formula & space group & system & theory & remark & result \\
\hline
HfO2 & P42/nmc & C on O's site & DD-RSH-CAM & - & highest stable charge q 6 e; lowest stable charge state -2 e \\
YAl3N4 & Cm & interstitial F, an ordered alloy & DFT-HSE06 & a lower state may be missing; the guest may have taken a host atom's site; a further charge may be stable; this method missed its lab check & highest stable charge q 2 e \\
3C-SiC & - & point defect Nb$_{C}$ & DD-RSH-CAM & a further charge may be stable & highest stable charge q 3 e; lowest stable charge state 0.00 e \\
CuAu-ordered GaAlAs$_{2}$ & - & point defect Be$_{Al}$, alloy with an ordered atomic arrangement & DD-RSH-CAM & this method missed its lab check & highest stable charge q 0.00 e; lowest stable charge state -1 e \\
wurtzite CdS & P6$_{3}$mc, no. 186 & point defect Si$_{S}$ & r²SCAN+rVV10 with HSE06 band edges & a further charge may be stable & highest stable charge q 4 e; lowest stable charge state -1 e \\
Se1 Zn1 & - & point defect Fe$_{Zn}$ & DFT-HSE06 & this method missed its lab check & highest stable charge q 1 e; lowest stable charge state 0.00 e \\
tungstenite (WS$_{2}$) & P6$_{3}$/mmc, no. 194 & point defect Ca$_{W}$ & r²SCAN+rVV10 with HSE06 band edges & - & highest stable charge q 0.00 e; lowest stable charge state -2 e \\
In1 P1 & - & point defect Ge$_{In}$ & DFT-HSE06 & this method missed its lab check & highest stable charge q 1 e; lowest stable charge state 0.00 e \\